compound, symmetry, system, functional, remark, result
TiAgIn, No. 12, "(1 0 0) slab, 7.1 Å thin film", PET-OMat-S (machine-learned potential), -, E_surf 1.07 J m⁻²
Nb2W3Si3C8, No. 156, "Ga-for-Si substitution (site 1 of 3), 16.7% Ga doping", r2SCAN+D3(BJ), -, D(E) averaged from about 0.4 eV below to about 0.4 eV above E_F 0.418 states/eV per atom
ZrRh8Sb2, No. 71, -, HSE06, -, D(E) averaged from about 0.4 eV below to about 0.4 eV above E_F 0.516 states/eV per atom
NiAs-type PtSn, P63/mmc, -, AM05, -, D(E) averaged from about 0.4 eV below to about 0.4 eV above E_F 0.350 states/eV per atom
SrLu2O4, No. 141, -, r2SCAN, -, cell parameter a 6.807 Å; c-axis lattice parameter 9.650 Å
Sr2Au4AgSn3, No. 115, "neutral Au antisite on the Sn site (4-fold site), pure-element reservoirs, 30-atom supercell", PBEsol, -, energy of formation 0.85 eV
Fe4Pt3Cu2, No. 12, -, EAM (force field), -, G_Hill 39.62 GPa; VRH Young's modulus 110.5 GPa; frequency of the highest optical mode at Γ in the computed cell 257.8 cm^-1; ν (Hill average) 0.394; longitudinal sound speed in the polycrystalline material 4.005 km s⁻¹; transverse elastic wave velocity in the polycrystal 1.673 km s⁻¹
Ga2AlN3, Cc, "Mn substituting for Al, 1 in 6", RS-DDH, -, theoretical highest occupied to lowest unoccupied eigenvalue gap 1.803 eV; cell spin magnetic moment 4 Bohr magnetons; largest local magnetic moment (spin contribution) 3.433 Bohr magnetons
V2TiGa2, P4/mbm, -, r2SCAN, -, mass per unit volume 6.552 g/cm³; average distance from each atom to its closest neighbor 2.503 Å; cell parameter a 6.729 Å; c-axis lattice parameter 3.238 Å; average distance between Ti and its 14 nearest neighbours 2.916 Å
IrCoPbO6, No. 149, "neutral native Co interstitial, 27 atoms/cell", vdW-DF2, -, spin polarization ratio near the Fermi energy -2.68 %; cell spin magnetic moment 2.955 Bohr magnetons; largest local magnetic moment (spin contribution) 0.477 Bohr magnetons
MgZr5In6, No. 2, "Ti-for-Zr substitution (next to 8 In, 1 Mg and 3 Zr), site fraction 1/10", r2SCAN, -, substitution energy E_sub 0.44 eV
MgRh2Bi4, R-3m, -, PBEsol, -, lowest Γ-point phonon frequency excluding acoustic modes (imaginary reported as negative) 48.99 cm^-1
AlAsSiS, -, "Ga-for-Al substitution in a sheet, site fraction 1/12", HSE12s, doubtful, valence band maximum below the vacuum level 6.36 eV
HfSnO4, Pmmm, "La substituting for Hf (site 2 of 2), 1 in 4", r2SCAN+rVV10, -, substitution energy E_sub 4.75 eV
CsRb3Cu2As2, No. 6, "Sn-for-As substitution (9-fold site), 25% Sn doping", TASK, -, cell spin magnetic moment 1 Bohr magnetons; largest local magnetic moment (spin contribution) 0.171 Bohr magnetons
Ti5Ru4Cu, No. 83, "(1 0 1) slab, 11.1 Å thin film", PBEsol, -, WF 3.61 eV